Q: What does HSE06 give for the (110) facet of cubic Hf1 Mo1 Ni1 Ti1 (F-43m) (6.6 Å thin film)?
A: The DOS within ~0.2 eV of E_F is 0.643 states/eV per atom.

Q: What does r2SCAN give for Te substituting for As in GaAlPAs (Pmm2) (25% Te)?
A: The lattice constant a is 3.975 Å, the cell length b is 3.963 Å, the unit cell dimension c is 5.657 Å, the mean dopant–neighbour distance over the 4 closest atoms is 2.682 Å and the relative change in volume per atom is 3.352 %.

Task: estimate the r2SCAN result for Al3Sc6InGa2N12 (P-1).
Answer: ρ 5.118 g/cc, mean nearest-neighbor separation 2.137 Å, lattice constant a 6.147 Å, cell length b 6.227 Å, unit cell dimension c 6.884 Å and mean interatomic distance between indium and its 6 nearest neighbouring atoms 2.231 Å

Q: What does LDA give for a neutral F monovacancy (V_{F}) (site 5 of 6) in triclinic As1 F6 H1 K2 (P1) (calculated in a cell of 30 atoms)?
A: The net spin magnetic moment per cell is 1 μB and the maximum atom-resolved spin moment is 0.326 μB.

Task: estimate the LDA result for orthorhombic Ge1 O4 Sr2 (Fddd).
Answer: computed widest band gap in the vicinity of the Fermi level 3.369 eV and computed energy gap between occupied and unoccupied states 3.369 eV

Task: estimate the PET-OMat-S (machine-learned potential) result for Ta substituting for Ti (3-fold site) in WTiC2 (P31m) (1 in 9).
Answer: substitution energy 0.07 eV

Task: estimate the SCAN+rVV10 result for a neutral K monovacancy (V_{K}) in tetragonal Hg1 K1 Na1 Te2 (I-4m2) (25-atom cell, μ_i = μ_i(pure element)) (remark: doubtful: it includes the strain energy of another functional's geometry).
Answer: defect formation energy 3.14 eV

Task: estimate the PET-OMAD-S (machine-learned potential) result for monoclinic Ge2 Hg3 Te8 Zn1 (C2).
Answer: cell volume per atom 31.0 Å3/atom

Task: estimate the N12-SX result for cubic Cu7 Ge1 (Fm-3m) (remark: doubtful).
Answer: DOS within ~0.4 eV of E_F 0.227 states/eV per atom

Task: estimate the HSE06 result for neutral antisite Ag on the S sublattice (Ag_{S}) (next to 1 Ag, 2 Cr and 1 Ta) in rhombohedral Ag2 Cr3 S8 Ta1 (R-3m) (calculated in a cell of 28 atoms).
Answer: net spin magnetic moment per cell 17 μB and maximum atom-resolved spin moment 2.965 μB

Task: estimate the PBEsol result for the (100) facet of tetragonal Co1 Ni2 Pd1 (I-4m2) (3.6 Å thin film).
Answer: net magnetization 0.96 μB/atom

Q: What does LDA give for a (100)-oriented slab of Co4 Ga3 V1 (film thickness ~8 Å, {110}-oriented with respect to the parent cubic axes)?
A: The electron work function is 4.90 eV.

Q: What does PBEsol+D3(BJ)+SOC give for the (100) facet of tetragonal Ag1 Ba1 Na1 Se4 Sn1 (I-4) (3.7 Å thin film)?
A: The surface energy γ is 0.50 J/m2.

Task: estimate the r2SCAN result for the (001) facet of orthorhombic Al8 Co2 Fe1 (Immm) (15.9 Å thin film) (remark: not the ground state).
Answer: DOS within ~0.2 eV of E_F 0.284 states/eV per atom, spin polarization near E_F 27.05 % and maximum atom-resolved spin moment 1.483 μB

Q: What does r2SCAN give for an As-for-Se substitution (As_{Se}) (next to 4 La and 1 Se) in monoclinic La1 Se2 (C2/m) (1-in-16 replacement) (remark: doubtful: the cells may differ in a second way, such as a distortion that only some of them made, so their differences needn't come from the stated change)?
A: The mean dopant–neighbour distance over the 5 closest atoms is 3.033 Å.

Q: What does r2SCAN give for a neutral H interstitial in Sn3GeSi10 (Cm) (42-atom cell)?
A: The maximum displacement of a host atom from its unrelaxed position is 0.519 Å.